orthorhombic Sr2RhSe3F (space group Pnma, no. 62) was studied in r2SCAN, where its energy of formation equals -2.0 eV per atom. Within HSE06, monoclinic Lu3MgZrN5 (space group Cm, no. 8) is found to have a calculated band gap of 1.3 eV. Within r2SCAN, orthorhombic ClO2F (space group P2_12_12_1, no. 19) is found to have a shear modulus of 3 GPa and a Young's modulus of 9 GPa. tetragonal CoScZrO5 (space group P4mm, no. 99) was studied in r²SCAN+U, where its density equals 4.20 g/cm³ and its energy above competing phases equals 211 meV/atom.